Simulation summary

scalar-relativistic r2SCAN predicts that an isolated pair of neutral Kr and Zr atoms (lowest electronic state found, relative to the separate atoms) (remark: not checked against measurements; r2SCAN's free Zr atom has a configuration that isn't the lowest in CCSD(T)) has a two-body interaction energy at 2.8 Å separation of 0.106 eV and a two-body interaction energy at 3 Å separation of 0.006 eV.
scalar-relativistic ωB97M-V predicts that a free pair of neutral beryllium and indium atoms (lowest electronic state found, relative to the separate atoms) (remark: not checked against measurements) has a two-body interaction energy at 0.125 Å separation of 8974.6 eV, a two-body interaction energy at 0.15 Å separation of 6532.3 eV, a two-body interaction energy at 0.2 Å separation of 3880.3 eV, a two-body interaction energy at 0.25 Å separation of 2475.7 eV, a two-body interaction energy at 0.3 Å separation of 1635.2 eV and a two-body interaction energy at 0.35 Å separation of 1118.9 eV.
scalar-relativistic r2SCAN predicts that a free pair of neutral iron and palladium atoms (lowest electronic state found, relative to the separate atoms) (remark: not checked against measurements) has a two-body interaction energy at 1.3 Å separation of 27.18 eV, a two-body interaction energy at 1.4 Å separation of 16.02 eV, a two-body interaction energy at 1.5 Å separation of 8.873 eV, a two-body interaction energy at 1.6 Å separation of 4.252 eV, a two-body interaction energy at 1.8 Å separation of -0.549 eV and a two-body interaction energy at 2 Å separation of -2.241 eV.
scalar-relativistic LDA gives a free pair of neutral nickel and bismuth atoms (lowest electronic state found, relative to the separate atoms) (remark: not checked against measurements) a two-body interaction energy at 0.35 Å separation of 8165.5 eV, a two-body interaction energy at 0.4 Å separation of 5602.1 eV, a two-body interaction energy at 0.45 Å separation of 3967.7 eV, a two-body interaction energy at 0.5 Å separation of 2854.9 eV, a two-body interaction energy at 0.6 Å separation of 1509.2 eV and a two-body interaction energy at 0.7 Å separation of 842.8 eV.
scalar-relativistic MP2 gives a free pair of neutral arsenic and indium atoms (lowest electronic state found, relative to the separate atoms) (remark: not checked against measurements) a two-body interaction energy at 2.2 Å separation of -0.809 eV and a two-body interaction energy at 2.4 Å separation of -1.308 eV.
scalar-relativistic r2SCAN gives a free pair of neutral strontium and lead atoms (lowest electronic state found, relative to the separate atoms) (remark: not checked against measurements; lacks spin-orbit coupling, which matters here) a two-body interaction energy at 1.1 Å separation of 187.2 eV, a two-body interaction energy at 1.2 Å separation of 126.1 eV, a two-body interaction energy at 1.3 Å separation of 86.37 eV, a two-body interaction energy at 1.4 Å separation of 59.78 eV, a two-body interaction energy at 1.5 Å separation of 41.62 eV and a two-body interaction energy at 1.6 Å separation of 29.06 eV.
scalar-relativistic r2SCAN predicts that a free pair of neutral cobalt and platinum atoms (lowest electronic state found, relative to the separate atoms) (remark: not checked against measurements; r2SCAN's free Co atom has a configuration that isn't the lowest in CCSD(T); lacks spin-orbit coupling, which matters here) has a two-body interaction energy at 1.6 Å separation of 4.693 eV, a two-body interaction energy at 1.8 Å separation of -0.873 eV and a two-body interaction energy at 2 Å separation of -2.959 eV.
scalar-relativistic LDA predicts that the isolated neutral He–He diatomic system (lowest electronic state found, relative to the separate atoms) (remark: the same calculation in r2SCAN missed its lab check on noble gases' repulsion below 80 eV) has a two-body interaction energy at 0.6 Å separation of 17.83 eV, a two-body interaction energy at 0.7 Å separation of 12.17 eV, a two-body interaction energy at 0.8 Å separation of 8.253 eV, a two-body interaction energy at 0.9 Å separation of 5.543 eV, a two-body interaction energy at 1 Å separation of 3.685 eV and a two-body interaction energy at 1.1 Å separation of 2.422 eV.
scalar-relativistic MP2 gives a free pair of neutral argon and bismuth atoms (lowest electronic state found, relative to the separate atoms) (remark: not checked against measurements; lacks spin-orbit coupling, which matters here) a two-body interaction energy at 2.8 Å separation of 0.703 eV, a two-body interaction energy at 3 Å separation of 0.372 eV, a two-body interaction energy at 3.25 Å separation of 0.156 eV, a two-body interaction energy at 3.5 Å separation of 0.054 eV and a two-body interaction energy at 3.75 Å separation of 0.009 eV.
scalar-relativistic ωB97M-V predicts that an isolated pair of neutral K and Ca atoms (lowest electronic state found, relative to the separate atoms) (remark: not checked against measurements) has a two-body interaction energy at 3 Å separation of 0.697 eV, a two-body interaction energy at 3.25 Å separation of 0.305 eV, a two-body interaction energy at 3.5 Å separation of 0.075 eV and a two-body interaction energy at 3.75 Å separation of -0.046 eV.
scalar-relativistic LDA predicts that a free pair of neutral chlorine and cadmium atoms (lowest electronic state found, relative to the separate atoms) (remark: not checked against measurements) has a two-body interaction energy at 1.3 Å separation of 32.07 eV, a two-body interaction energy at 1.4 Å separation of 20.32 eV, a two-body interaction energy at 1.5 Å separation of 12.32 eV, a two-body interaction energy at 1.6 Å separation of 6.906 eV, a two-body interaction energy at 1.8 Å separation of 0.918 eV and a two-body interaction energy at 2 Å separation of -1.523 eV.
scalar-relativistic LDA predicts that a free pair of neutral beryllium and gold atoms (lowest electronic state found, relative to the separate atoms) (remark: not checked against measurements) has a two-body interaction energy at 1.6 Å separation of -1.164 eV and a two-body interaction energy at 1.8 Å separation of -2.778 eV.